Simulation summary

[rVV10] monoclinic CH7N7O4 (Pc, #7), under an applied pressure of 2 GPa (remark: doubtful): directional harmonic mean hole mass ⟨1/mh*⟩⁻¹ = 4.600 mₑ
[r2SCAN+D3(BJ)] rhombohedral lutetium sulfide (R-3m, #166), (0001) in-plane biaxial strain of +1%: directional harmonic mean hole mass ⟨1/mh*⟩⁻¹ = 0.811 mₑ, total energy per atom referenced to zero strain = 1.615 meV/atom, average in-plane normal stress (+ tensile, − compressive) = 1.307 GPa
[PBEsol+U] rhombohedral MnH12TeO9 (R3, #146), under an applied pressure of 3 GPa (remark: doubtful): directional harmonic mean hole mass ⟨1/mh*⟩⁻¹ = 6.217 mₑ
[r2SCAN+rVV10] triclinic C12H12N2Se2 (P-1, #2), under an applied pressure of 3 GPa (remark: doubtful): directional harmonic mean hole mass ⟨1/mh*⟩⁻¹ = 1.463 mₑ
[r2SCAN] trigonal Pb2KRbP2 (P3m1, #156): directional harmonic mean hole mass ⟨1/mh*⟩⁻¹ = 0.488 mₑ
[r2SCAN+D3(BJ)] C4H4N8 (P21/c), at 1 GPa (remark: doubtful): directional harmonic mean hole mass ⟨1/mh*⟩⁻¹ = 3.400 mₑ
[r2SCAN] orthorhombic GaY3O6 (Cmc21, #36), +2.4% [100] uniaxial strain (remark: doubtful): directional harmonic mean hole mass ⟨1/mh*⟩⁻¹ = 1.877 mₑ
[HSE06] rhombohedral BaRbCl3 (R-3, #148) (remark: doubtful: two programs disagree under PBEsol): directional harmonic mean hole mass ⟨1/mh*⟩⁻¹ = 4.832 mₑ